1. complex of one oxygen vacancy and 2 hydrogen atoms near the interface of orthorhombic-phase Hf₀.₅Zr₀.₅O₂(100) on amorphous SiO₂, 5.7 Å from interface 1 on the amorphous SiO₂ side: r²SCAN (remark: one site in one model; a metastable level in HSE06; the passivant doesn't stay bonded at the defect; includes a wider rearrangement of the stack; the same calculation in HSE06 missed its lab check) ε(+4/+3) − E_VBM (orthorhombic Hf₀.₅Zr₀.₅O₂) 0.93 eV